an adlayer of CHC on Mo/Si-terminated tetragonal MoSi2(110), 1.25 nm² cell / RPBE//rev-vdW-DF2 (remark: not checked against measurements; at best metastable in rev-vdW-DF2; lies above a mixture of thinner and denser layers in rev-vdW-DF2) / adlayer formation energy per adsorbate at 7.2/nm², with gaseous CH4 and H2 as reference states 4.32 eV
adlayer of TiCp on Al-terminated Al3Ti(110), simulation cell of 1.4 nm² in the surface plane / optB88-vdW//rev-vdW-DF2 (remark: not checked against measurements) / mean formation energy per adsorbate at 0.7 per nm², against Ti(s), CH4(g) and H2(g) 3.93 eV / mean formation energy per adsorbate at 2.1 per nm², against Ti(s), CH4(g) and H2(g) 3.94 eV / mean formation energy per adsorbate at 2.9 per nm², against Ti(s), CH4(g) and H2(g) 3.92 eV / mean formation energy per adsorbate at 3.6 per nm², against Ti(s), CH4(g) and H2(g) 4.13 eV
an adlayer of CHC on Ni-terminated δ-Ni2Si(100) (axes b < a < c), 1.05 nm² cell / r²SCAN+rVV10//rev-vdW-DF2 (remark: not checked against measurements) / adlayer formation energy per adsorbate at 6.7/nm², with gaseous CH4 and H2 as reference states 3.72 eV / adlayer formation energy per adsorbate at 7.6/nm², with gaseous CH4 and H2 as reference states 3.80 eV
an adlayer of NH2 on Ru/Si-terminated CsCl-type RuSi(110), 0.97 nm² cell / RPBE//rev-vdW-DF2 (remark: not checked against measurements) / adlayer formation energy per adsorbate at 1.0/nm², with gaseous NH3 and H2 as reference states 0.18 eV / adlayer formation energy per adsorbate at 4.1/nm², with gaseous NH3 and H2 as reference states 0.25 eV / adlayer formation energy per adsorbate at 6.2/nm², with gaseous NH3 and H2 as reference states 0.37 eV / adlayer formation energy per adsorbate at 8.2/nm², with gaseous NH3 and H2 as reference states 0.41 eV / adlayer formation energy per adsorbate at 10.3/nm², with gaseous NH3 and H2 as reference states 0.50 eV / adlayer formation energy per adsorbate at 12.3/nm², with gaseous NH3 and H2 as reference states 0.62 eV
P/Mo(110) adlayer system with atomic P, simulation cell of 1.12 nm² in the surface plane / r²SCAN+rVV10//rev-vdW-DF2 / adlayer formation energy per adsorbate at 14.3/nm², with gaseous PH3 and H2 as reference states -1.36 eV / adlayer formation energy per adsorbate at 15.2/nm², with gaseous PH3 and H2 as reference states -1.25 eV
CH3C-covered Si-terminated C54-TiSi2(111), simulation cell of 1.36 nm² in the surface plane / optB88-vdW//rev-vdW-DF2 (remark: not checked against measurements; the surface itself rearranges; at best metastable in rev-vdW-DF2) / adlayer formation energy per adsorbate at 10.3/nm², with gaseous CH4 and H2 as reference states 2.31 eV
adlayer of Me-amd on Si-terminated CoSi2(111), 1.49 nm² cell, Me-amd: N,N'-dimethylacetamidinate / r²SCAN+rVV10//rev-vdW-DF2 (remark: not checked against measurements) / ΔEf per adsorbate at θ = 0.7 nm⁻² (ref. CH4(g), NH3(g), H2(g)) 3.26 eV / ΔEf per adsorbate at θ = 1.3 nm⁻² (ref. CH4(g), NH3(g), H2(g)) 3.39 eV / ΔEf per adsorbate at θ = 2.0 nm⁻² (ref. CH4(g), NH3(g), H2(g)) 3.51 eV / ΔEf per adsorbate at θ = 2.7 nm⁻² (ref. CH4(g), NH3(g), H2(g)) 3.64 eV / ΔEf per adsorbate at θ = 3.4 nm⁻² (ref. CH4(g), NH3(g), H2(g)) 3.82 eV
an adlayer of NH on Ru(10-11), 0.93 nm² cell / r²SCAN+rVV10//rev-vdW-DF2 / adlayer formation energy per adsorbate at 1.1/nm², with gaseous NH3 and H2 as reference states -1.02 eV / adlayer formation energy per adsorbate at 4.3/nm², with gaseous NH3 and H2 as reference states -0.92 eV / adlayer formation energy per adsorbate at 7.6/nm², with gaseous NH3 and H2 as reference states -0.77 eV / adlayer formation energy per adsorbate at 9.7/nm², with gaseous NH3 and H2 as reference states -0.61 eV / adlayer formation energy per adsorbate at 10.8/nm², with gaseous NH3 and H2 as reference states -0.50 eV / adlayer formation energy per adsorbate at 11.9/nm², with gaseous NH3 and H2 as reference states -0.32 eV
N(CH3)2 adsorbed on Al/Co-terminated CoAl(110), simulation cell of 0.91 nm² in the surface plane / RPBE//rev-vdW-DF2 (remark: not checked against measurements) / ΔEf per adsorbate at θ = 1.1 nm⁻² (ref. CH4(g), NH3(g), H2(g)) 2.47 eV / ΔEf per adsorbate at θ = 2.2 nm⁻² (ref. CH4(g), NH3(g), H2(g)) 2.48 eV / ΔEf per adsorbate at θ = 3.3 nm⁻² (ref. CH4(g), NH3(g), H2(g)) 2.61 eV / ΔEf per adsorbate at θ = 4.4 nm⁻² (ref. CH4(g), NH3(g), H2(g)) 2.67 eV
Al/Rh(211) adlayer system with atomic Al, simulation cell of 1.07 nm² in the surface plane / r²SCAN+rVV10//rev-vdW-DF2 (remark: not checked against measurements; lies above a mixture of thinner and denser layers in rev-vdW-DF2; the slab's lower magnetic state isn't used) / adlayer formation energy per adsorbate at 9.4/nm², with bulk Al as the reference state -1.84 eV / adlayer formation energy per adsorbate at 12.2/nm², with bulk Al as the reference state -1.61 eV / adlayer formation energy per adsorbate at 13.1/nm², with bulk Al as the reference state -1.51 eV
adlayer of CH2CHCH2 on Si-terminated PtSi(011) (axes b < a < c), simulation cell of 1.58 nm² in the surface plane / optB88-vdW//rev-vdW-DF2 (remark: not checked against measurements; the surface itself rearranges; a forced packing, past saturation) / adlayer formation energy per adsorbate at 8.2/nm², with gaseous CH4 and H2 as reference states 3.04 eV / adlayer formation energy per adsorbate at 8.9/nm², with gaseous CH4 and H2 as reference states 3.31 eV
an adlayer of SiCl on Ir(111), 1.03 nm² cell / r²SCAN+rVV10//rev-vdW-DF2 / ΔEf per adsorbate at θ = 7.8 nm⁻² (ref. SiH4(g), HCl(g), H2(g)) -3.11 eV / ΔEf per adsorbate at θ = 8.7 nm⁻² (ref. SiH4(g), HCl(g), H2(g)) -2.90 eV / ΔEf per adsorbate at θ = 9.7 nm⁻² (ref. SiH4(g), HCl(g), H2(g)) -2.66 eV
an adlayer of OH on Ni/Si-terminated NiSi(010) (axes b < a < c), 1.16 nm² cell / rev-vdW-DF2 (remark: not checked against measurements; the surface itself rearranges; lies above a mixture of thinner and denser layers in rev-vdW-DF2) / adlayer formation energy per adsorbate at 9.5/nm², with gaseous H2O and H2 as reference states -1.07 eV
an adlayer of NH2 on Si-terminated Mo3Si(110), 1.35 nm² cell / RPBE//rev-vdW-DF2 (remark: not checked against measurements; the surface itself rearranges) / adlayer formation energy per adsorbate at 11.8/nm², with gaseous NH3 and H2 as reference states 0.17 eV / adlayer formation energy per adsorbate at 14.8/nm², with gaseous NH3 and H2 as reference states 0.46 eV
Sc adlayer on the mixed Al/Sc-terminated Al3Sc(111) surface, simulation cell of 1.16 nm² in the surface plane / r²SCAN+rVV10//rev-vdW-DF2 (remark: not checked against measurements; lies above a mixture of thinner and denser layers in rev-vdW-DF2; may include the slab's own magnetism; the program warned about an electronic state) / adlayer formation energy per adsorbate at 3.4/nm², with bulk Sc as the reference state 0.20 eV / adlayer formation energy per adsorbate at 5.2/nm², with bulk Sc as the reference state 0.18 eV
CHC adlayer/ε-TaN(10-11) (N-terminated), simulation cell of 1.12 nm² in the surface plane / rev-vdW-DF2 (remark: not checked against measurements; the surface itself rearranges; at best metastable in rev-vdW-DF2; lies above a mixture of thinner and denser layers in rev-vdW-DF2) / adlayer formation energy per adsorbate at 8.0/nm², with gaseous CH4 and H2 as reference states 3.27 eV
overlayer of NH on the Mo/N-terminated (001) surface of β-Mo2N, simulation cell of 1.08 nm² in the surface plane / optB88-vdW//rev-vdW-DF2 (remark: not checked against measurements; at best metastable in rev-vdW-DF2) / adlayer formation energy per adsorbate at 14.8/nm², with gaseous NH3 and H2 as reference states 0.31 eV
an adlayer of atomic Ir on Si-terminated IrSi(011) (axes b < a < c), 1.57 nm² cell / optB88-vdW//rev-vdW-DF2 (remark: not checked against measurements; at best metastable in rev-vdW-DF2; lies above a mixture of thinner and denser layers in rev-vdW-DF2; may be far too high, as forms that rebuild the surface were set aside) / adlayer formation energy per adsorbate at 15.3/nm², with bulk Ir as the reference state 0.54 eV
SiF/NiSi2(111) adlayer system with Si termination, simulation cell of 1.15 nm² in the surface plane / r²SCAN+rVV10//rev-vdW-DF2 (remark: not checked against measurements) / ΔEf per adsorbate at θ = 0.9 nm⁻² (ref. HF(g), SiH4(g), H2(g)) -1.00 eV / ΔEf per adsorbate at θ = 5.2 nm⁻² (ref. HF(g), SiH4(g), H2(g)) -1.60 eV / ΔEf per adsorbate at θ = 7.8 nm⁻² (ref. HF(g), SiH4(g), H2(g)) -1.39 eV / ΔEf per adsorbate at θ = 10.4 nm⁻² (ref. HF(g), SiH4(g), H2(g)) -1.29 eV / ΔEf per adsorbate at θ = 12.2 nm⁻² (ref. HF(g), SiH4(g), H2(g)) -1.11 eV
OH(ads) layer on TiSi(210) (Si-term., b < c < a), simulation cell of 0.97 nm² in the surface plane / optB88-vdW//rev-vdW-DF2 (remark: not checked against measurements) / adlayer formation energy per adsorbate at 1.0/nm², with gaseous H2O and H2 as reference states -1.07 eV / adlayer formation energy per adsorbate at 4.1/nm², with gaseous H2O and H2 as reference states -1.04 eV / adlayer formation energy per adsorbate at 6.2/nm², with gaseous H2O and H2 as reference states -1.03 eV
atomic I adlayer on Al-terminated RuAl(100), simulation cell of 1.07 nm² in the surface plane / rev-vdW-DF2 (remark: not checked against measurements) / E_form per adsorbate (mean, 6.5 nm⁻², I2(g) reference) -1.76 eV / E_form per adsorbate (mean, 7.4 nm⁻², I2(g) reference) -1.54 eV / E_form per adsorbate (mean, 8.4 nm⁻², I2(g) reference) -1.38 eV
an adlayer of atomic H on Si/Ti-terminated Ti5Si3(0001), 1.44 nm² cell / RPBE//rev-vdW-DF2 (remark: not checked against measurements; its magnetic state may differ from rev-vdW-DF2's; the program warned about an electronic state) / E_form per adsorbate (mean, 0.7 nm⁻², H2(g) reference) -1.17 eV / E_form per adsorbate (mean, 20.8 nm⁻², H2(g) reference) -0.12 eV
F/Cu(111) adlayer system with atomic F, simulation cell of 0.9 nm² in the surface plane / r²SCAN+rVV10//rev-vdW-DF2 / E_form per adsorbate (mean, 1.1 nm⁻², F2(g) reference) -3.27 eV / E_form per adsorbate (mean, 4.4 nm⁻², F2(g) reference) -3.23 eV / E_form per adsorbate (mean, 6.7 nm⁻², F2(g) reference) -3.20 eV / E_form per adsorbate (mean, 8.9 nm⁻², F2(g) reference) -3.14 eV / E_form per adsorbate (mean, 11.1 nm⁻², F2(g) reference) -3.04 eV / E_form per adsorbate (mean, 13.3 nm⁻², F2(g) reference) -2.89 eV
overlayer of NH2 species on the ScSi(010) slab terminated by both Sc and Si atoms (bulk axes c < a < b), simulation cell of 1.16 nm² in the surface plane / r²SCAN+rVV10//rev-vdW-DF2 (remark: not checked against measurements; the surface itself rearranges; may be far too high, as forms that rebuild the surface were set aside) / adlayer formation energy per adsorbate at 12.0/nm², with gaseous NH3 and H2 as reference states -0.77 eV / adlayer formation energy per adsorbate at 12.9/nm², with gaseous NH3 and H2 as reference states -0.69 eV / adlayer formation energy per adsorbate at 13.8/nm², with gaseous NH3 and H2 as reference states -0.60 eV